* the aqueous cleavage of the Si-O bond of Si(OH)3-OAl(OH)2(H2O) (a cluster model of a silicate of Al) by F⁻, 3 further explicit waters, etchant at 1 mol/L, associative path: ωB97M-V/SMD//B3LYP-D4 (remark: this method missed its lab check; the metal has fewer neighbors than in many solids, so may react far more easily than its film; the metal may hold too few waters; forms with a further bridge, which can be much lower, were left out) ΔG‡ at 25 °C (maximum rise in G from the reactants or any prior minimum) 63.9 kJ/mol, log10 of the Eyring rate constant per bond (s⁻¹) at 25 °C and 1 M etchant 1.6
* aqueous cleavage of the Sn-O bond of Sn(CH3)(OH)2-OSn(OH)2CH3 (a cluster model of a tin-oxo resist) by water (helped by NH3), 3 additional explicit water molecules, 1 M etchant, hydrolysis: ωB97M-V/SMD//B3LYP-D4 (remark: this method missed its lab check; rough, as its top isn't a saddle; the metal has fewer neighbors than in many solids, so may react far more easily than its film; the metal may hold too few waters; ωB97M-V's barriers on metals are below measured ones; forms with a further bridge, which can be much lower, were left out) ΔG‡ at 25 °C (maximum rise in G from the reactants or any prior minimum) 25.4 kJ/mol, log10 of the Eyring rate constant per bond (s⁻¹) at 25 °C and 1 M etchant 8.3
* acid-assisted Si–F hydrolysis of Si(OH)2F-F in water (acid: H3O⁺), 3 extra explicit H2O, [etchant] = 1 M, associative alternative to the lowest pathway found: r²SCAN-D4/SMD//B3LYP-D4 (remark: this method missed its lab check; probably too high, as the hydronium must stay beside the bond) ΔG‡ at 25 °C (maximum rise in G from the reactants or any prior minimum) 81.1 kJ/mol
* aqueous cleavage of the Si-N bond of Si(OH)3-NHSiH3 (a cluster model of silicon nitride) by H2O2 (keeping its O-O bond), 3 added explicit waters, c(etchant) = 1 mol/L, along the associative path: ωB97M-V/C-PCM//B3LYP-D4 (remark: this method missed its lab check; ωB97M-V's Si-N barriers are far below those from measured etch rates) ΔG‡ at 25 °C (maximum rise in G from the reactants or any prior minimum) 94.4 kJ/mol, log10 of the Eyring rate constant per bond (s⁻¹) at 25 °C and 1 M etchant -3.8
* the aqueous cleavage of the Si-O bond of Si(CH3)3-OSi(OH)3 (a cluster model of a silylated oxide or low-k film) by water (helped by H3PO4), 3 further explicit waters, etchant at 1 mol/L, direct path with no adduct: PBE0-D3(BJ)/SMD//B3LYP-D4 (remark: this method missed its lab check) ΔG‡ at 25 °C (maximum rise in G from the reactants or any prior minimum) 99.3 kJ/mol, log10 of the Eyring rate constant per bond (s⁻¹) at 25 °C and 1 M etchant -4.6
* aqueous-phase Si–C scission by F⁻ in the Si(OH)3-CH2SiH3 cluster model of SiC or SiCO, 1 further explicit water, etchant at 1 mol/L, associative path: ωB97M-V/SMD//B3LYP-D4 (remark: this method missed its lab check; B3LYP-D4 and ωB97M-V disagree, so the saddle may be misplaced; with so few waters the separated reactants lie too high, so the etchant seems too reactive) ΔG‡ at 25 °C (maximum rise in G from the reactants or any prior minimum) 103.5 kJ/mol, log10 of the Eyring rate constant per bond (s⁻¹) at 25 °C and 1 M etchant -5.3, log_10 of the per-bond second-order Eyring rate constant (M⁻¹ s⁻¹) at 25 °C in the dilute limit -3.4
* W–O bond cleavage in WO2(OH)-OWO2OH (a cluster model of WO3) by HF2⁻ in aqueous solution, explicit solvation by 3 extra H2O, etchant conc. 1 M, alternate mechanism to the lowest found, via initial addition of the new ligand to the metal: LC-ωPBE-D3(BJ)/SMD//B3LYP-D4 (remark: this method missed its lab check; the metal has fewer neighbors than in many solids, so may react far more easily than its film; the metal may hold too few waters; ωB97M-V's barriers on metals are below measured ones; forms with a further bridge, which can be much lower, were left out) ΔG‡ at 25 °C (maximum rise in G from the reactants or any prior minimum) 41.0 kJ/mol
* aqueous Si–O hydrolysis (cluster: Si(OH)2F-OSiH3, model for: SiO2, reagent: H2O, assisting species: H2SO4), reactants plus 3 explicit H2O, preformed etchant complex conc. 1 M, associative mechanism, alt. to lowest path found: LC-ωPBE-D3(BJ)/SMD//B3LYP-D4 (remark: this method missed its lab check) ΔG‡ at 25 °C (maximum rise in G from the reactants or any prior minimum) 68.7 kJ/mol
* the aqueous oxidation of the Si-Si bond of SiH2F-SiH3 (a cluster model of silicon) by HO2⁻, 3 further explicit waters, etchant at 1 mol/L, an alternative to the lowest path found, multistep oxidation: LC-ωPBE-D3(BJ)/SMD//B3LYP-D4 (remark: this method missed its lab check; rough, as a constrained structure stands in for a saddle) ΔG‡ at 25 °C (maximum rise in G from the reactants or any prior minimum) 52.2 kJ/mol
* H3PO4-assisted hydrolysis of the Si–Si bond in the silicon cluster model Si(OH)3-SiH3 in aqueous solution, 3 added explicit waters, c(etchant) = 1 mol/L, along the associative path: PBE0-D3(BJ)/SMD//B3LYP-D4 (remark: this method missed its lab check) ΔG‡ at 25 °C (maximum rise in G from the reactants or any prior minimum) 97.7 kJ/mol, log10 of the Eyring rate constant per bond (s⁻¹) at 25 °C and 1 M etchant -4.3
* acid hydrolysis of the Si–O bond in the SiO2 cluster model Si(OSiH3)3-OSiH3 by aqueous H3O⁺, 3 extra explicit H2O, [etchant] = 1 M, associative alternative to the lowest pathway found: ωB97M-V/C-PCM//B3LYP-D4 (remark: this method missed its lab check; probably too high, as the hydronium must stay beside the bond) ΔG‡ at 25 °C (maximum rise in G from the reactants or any prior minimum) 100.5 kJ/mol
* Si(CH3)(OH)2-OSiH3 + H2O reaction (aqueous, HF-assisted, Si-O cleavage, low-k OSG cluster model), direct mechanism with no adduct intermediate, 3 additional explicit waters, etchant concentration 1 mol/L: ωB97M-V/C-PCM//B3LYP-D4 (remark: this method missed its lab check) ΔG‡ at 25 °C (maximum rise in G from the reactants or any prior minimum) 103.5 kJ/mol, log10 of the Eyring rate constant per bond (s⁻¹) at 25 °C and 1 M etchant -5.3